Simulation summary

hybrid DFT (HSE06) predicts that NaBi2USe6 (No. 146) has a calculated energy band gap of 1.6 eV.
hybrid DFT (HSE06) gives Sr3FeNb2O9 (P-1) a calculated energy band gap of 1.6 eV.
hybrid DFT (HSE06) predicts that ZnAs2O4 (P21/c) has a calculated energy band gap of 4.8 eV.
r²SCAN+U+rVV10 gives Mn(SO4)(OH)·2H2O (No. 14) a calculated energy band gap of 0.9 eV.
hybrid DFT (HSE06) predicts that BaEuCu2P2 (No. 164) has a calculated energy band gap of 0.0 eV.
hybrid DFT (HSE06) gives Na4Ga3Si3O12Br sodalite a calculated energy band gap of 5.7 eV.
GW (G₀W₀@r²SCAN) gives double perovskite Ca2ScSbO6 a calculated energy band gap of 6.7 eV.
hybrid DFT (HSE06) gives SrAgAs (P63/mmc) a calculated energy band gap of 0.4 eV.
hybrid DFT (HSE06) gives Cs3Cd2Br5Cl2 (No. 139) a calculated energy band gap of 2.8 eV.
hybrid DFT (HSE06) predicts that CsAgUSe3 (No. 63) has a calculated energy band gap of 1.9 eV.
GW (G₀W₀@r²SCAN) gives GaAl2As3 (No. 9) a calculated energy band gap of 2.4 eV.
hybrid DFT (HSE06) gives Fe4O3F5 (No. 44) a calculated energy band gap of 1.6 eV.
r²SCAN+rVV10 gives La6Bi2Sb3Te (No. 12) a calculated energy band gap of 0.0 eV.
hybrid DFT (HSE06) gives Mn4ZnGeN2 (No. 187) a calculated energy band gap of 0.0 eV.
DFT (r2SCAN) predicts that Ca6PtAu5 (No. 65) has a calculated energy band gap of 0.0 eV.
GW (G₀W₀@r²SCAN) gives Nb2Se9 (No. 2) a calculated energy band gap of 1.5 eV.